crystal, symmetry, system, functional, result, experiment
monoclinic SnGaY2, P21/m, (2 0 -1) surface plane, r²SCAN+rVV10, work function 3.4 eV, -
triclinic Ga9MgLa10O30, P-1, -, DFT (r2SCAN), energy of formation -3.0 eV/atom, -
rhombohedral Ag17Pt9Sb, R3m, -, DFT (r2SCAN), net moment 0.0 μB/atom, -
monoclinic AuRbSeS2, C2/c, -, DFT (r2SCAN), volume 29 Å³/atom, -
tetragonal Zn4SrGe3, P4/mmm, (1 0 1) surface plane, DFT (r2SCAN), surface energy 0.7 J/m2, -
rhombohedral ordered W0.875Mo0.125, R-3m, (01-15) surface plane, DFT (PBEsol), surface energy 3.9 J/m2, -
tetragonal InMg2AgTe4, I-42m, -, r²SCAN+rVV10, energy of formation -0.7 eV/atom, -
monoclinic In2Ag2TeSe3, C2, -, DFT (r2SCAN), net moment 0.0 μB/atom, -
triclinic Ti5Pb5O14, P1, (0 1 0) surface plane, DFT (PBEsol), surface energy 0.7 J/m2, -
monoclinic IrLa2O6, P21/c, -, DFT (r2SCAN), largest atomic moment 1.11 μB; magnetisation 0.00 T; lead of parallel spins over the best other order -21 meV per magnetic atom, -
tetragonal In4GeBi2Te, I-42m, -, r²SCAN+rVV10, energy of formation -0.1 eV/atom, -
tetragonal AgErTe2, P-421m, -, r²SCAN+rVV10, volume 29 Å³/atom, -
K2SO4, Pnma, (001) surface, DFT (r2SCAN), surface energy 0.3 J/m2, -
orthorhombic Co5Y2B4, Fmmm, -, DFT (r2SCAN), largest atomic moment 0.55 μB; magnetisation 0.05 T; size of the spin polarisation at Fermi level 38 %; lead of parallel spins over the best other order 20 meV per magnetic atom, -
tetragonal Ta3B2, P4/mbm, -, DFT (r2SCAN), density 14.92 g/cm³; energy above competing phases -32 meV/atom; cohesive energy 7.99 eV/atom; states at Fermi level 0.24 per eV per atom, density = 15 g/cm³ (X-ray)
orthorhombic SnLaO, Cmcm, -, DFT (r2SCAN), net moment 0.0 μB/atom, -